First-principles data

With rVV10, we obtain for Ti3SeS5 in P31m, no. 157 a D(E) averaged from about 0.4 eV below to about 0.4 eV above EF of 0.289 states/eV per atom, a Hill-averaged shear modulus GH of 25.90 GPa, an isotropic Young's modulus in the Voigt–Reuss–Hill (VRH) scheme of 64.06 GPa, a highest Gamma-point phonon wavenumber of the calculated cell of 341.9 cm⁻¹, an enthalpy of mixing ΔH_mix from the P-3m1 end members TiSe2 and TiS2 of 0.452 meV atom⁻¹ and an isotropic Poisson ratio (VRH) of 0.237. Calculations on Zr3Nb2TiN6 in P3m1, no. 156 with vdW-DF2 yield a D(E) averaged from about 0.4 eV below to about 0.4 eV above EF of 0.381 states/eV per atom. With DFT-PBEsol, we obtain for SrRu2P2 in I4/mmm a D(E) averaged from about 0.4 eV below to about 0.4 eV above EF of 0.345 states/eV per atom, a Hill-averaged shear modulus GH of 59.61 GPa, an isotropic Young's modulus in the Voigt–Reuss–Hill (VRH) scheme of 147.5 GPa, an elastic stiffness constant C11 of 255.5 GPa, an elastic stiffness constant C12 of 103.7 GPa and an elastic stiffness constant C13 of 55.03 GPa. Calculations on ZrV2N3 in P4/nmm, no. 129 with rev-vdW-DF2 yield a D(E) averaged from about 0.4 eV below to about 0.4 eV above EF of 0.726 states/eV per atom. Calculations on Mg5CdPt4Au2 in I4/mmm, no. 139 (under 15 GPa pressure) with DFT (LDA) (remark: doubtful) yield a D(E) averaged from about 0.4 eV below to about 0.4 eV above EF of 0.220 states/eV per atom. Calculations on Hf4Nb4ZnIn in Cmmm, no. 65 with hybrid DFT (HSE06) yield a D(E) averaged from about 0.4 eV below to about 0.4 eV above EF of 0.762 states/eV per atom, a Hill-averaged shear modulus GH of 55.30 GPa, an isotropic Young's modulus in the Voigt–Reuss–Hill (VRH) scheme of 145.0 GPa, a highest Gamma-point phonon wavenumber of the calculated cell of 232.1 cm⁻¹, an enthalpy of mixing ΔH_mix from the I4/mmm end members Hf2Nb2In and Hf2Nb2Zn of 4.701 meV atom⁻¹ and an isotropic Poisson ratio (VRH) of 0.311. Calculations on LaZn3Si in Fmm2, no. 42 with DFT (LDA) yield a D(E) averaged from about 0.4 eV below to about 0.4 eV above EF of 0.286 states/eV per atom. Calculations on InBY4Sb6 in Cm, no. 8 with MS-B86bl yield a D(E) averaged from about 0.4 eV below to about 0.4 eV above EF of 0.211 states/eV per atom. With BEEF-vdW, we obtain for NiRu3Cu8 in P-3m1 (on the lattice of Co3NiCu8) a D(E) averaged from about 0.4 eV below to about 0.4 eV above EF of 0.717 states/eV per atom. With optB88-vdW, we obtain for HgMnSSe in Cm, no. 8 (remark: not the ground state) a D(E) averaged from about 0.4 eV below to about 0.4 eV above EF of 0.092 states/eV per atom, a spin polarisation in the vicinity of the Fermi level of 26.29 % and a maximum spin magnetic moment on a single atom of 4.287 Bohr magnetons. Calculations on ordered HfSi0.5Ge0.5 in Pmn2_1, no. 31 with DFT (LDA) yield a D(E) averaged from about 0.4 eV below to about 0.4 eV above EF of 0.279 states/eV per atom. With r2SCAN-L, we obtain for Cu2ZrTe3 in C2/m, no. 12 (under 6 GPa pressure) a D(E) averaged from about 0.4 eV below to about 0.4 eV above EF of 0.129 states/eV per atom. Calculations on TiB in Cmcm with MS-PBEl yield a D(E) averaged from about 0.4 eV below to about 0.4 eV above EF of 0.527 states/eV per atom. Calculations on ordered WSi1.75Ge0.25 in Imm2, no. 44 with vdW-DF3-opt1 yield a D(E) averaged from about 0.4 eV below to about 0.4 eV above EF of 0.148 states/eV per atom and an enthalpy of mixing ΔH_mix from the I4/mmm end members WSi2 and WGe2 of 8.010 meV atom⁻¹. With DFT-PBEsol, we obtain for Ta2Co3Ru3 in Fmmm a D(E) averaged from about 0.4 eV below to about 0.4 eV above EF of 1.069 states/eV per atom, a Hill-averaged shear modulus GH of 136.2 GPa, an isotropic Young's modulus in the Voigt–Reuss–Hill (VRH) scheme of 352.8 GPa, a highest Gamma-point phonon wavenumber of the calculated cell of 272.1 cm⁻¹, an enthalpy of mixing ΔH_mix from the Pm-3m end members TaCo3 and TaRu3 of 24.09 meV atom⁻¹ and an isotropic Poisson ratio (VRH) of 0.295. Calculations on Pd9InSb2 in P-3m1 (+2.25% shear strain between [0001] and [1-100]) with DFT (LDA) yield a D(E) averaged from about 0.4 eV below to about 0.4 eV above EF of 0.369 states/eV per atom, a strain energy of 1.358 meV atom⁻¹ and a τ_shear of 1.229 GPa. Calculations on TaSnS2Se2 in C2/m, no. 12 with DFT (r2SCAN) yield a D(E) averaged from about 0.4 eV below to about 0.4 eV above EF of 0.305 states/eV per atom. With MS1, we obtain for Mn3CuN in P-4m2 a D(E) averaged from about 0.4 eV below to about 0.4 eV above EF of 0.668 states/eV per atom and a maximum spin magnetic moment on a single atom of 3.228 Bohr magnetons. When Mn3CuN (tetragonal, P4/mmm) is measured, the ordered moment is 2.85 μB (for Mn, Mn I and II sites, approximate). Calculations on BaCaMo4O8 in Amm2, no. 38 (+3.6% strain along [001], no Poisson relaxation) with DFT (r2SCAN) yield a D(E) averaged from about 0.4 eV below to about 0.4 eV above EF of 0.317 states/eV per atom. With AM05, we obtain for Cu3AsS4 in P-43m, no. 215 a D(E) averaged from about 0.4 eV below to about 0.4 eV above EF of 0.378 states/eV per atom. Calculations on MnCuPt8 in P4/m with AM05 (remark: not the ground state) yield a D(E) averaged from about 0.4 eV below to about 0.4 eV above EF of 1.114 states/eV per atom, a spin polarisation in the vicinity of the Fermi level of 6.99 % and a maximum spin magnetic moment on a single atom of 3.662 Bohr magnetons. Calculations on Pt3Cu2Ga in P2/m with DFT (LDA) yield a D(E) averaged from about 0.4 eV below to about 0.4 eV above EF of 0.391 states/eV per atom. Calculations on Sc3Zr2TiCo6 in Cmmm (-1.2% biaxial strain in the (001) plane) with DFT (r2SCAN) (remark: doubtful) yield a D(E) averaged from about 0.4 eV below to about 0.4 eV above EF of 0.409 states/eV per atom, a spin polarisation in the vicinity of the Fermi level of 49.31 %, a maximum spin magnetic moment on a single atom of 1.251 Bohr magnetons, a strain energy of 3.603 meV atom⁻¹ and a mean in-plane stress σ∥ (positive = tensile) of -3.223 GPa. With DFT (LDA), we obtain for Mg2InBi in P4/mmm a D(E) averaged from about 0.4 eV below to about 0.4 eV above EF of 0.354 states/eV per atom.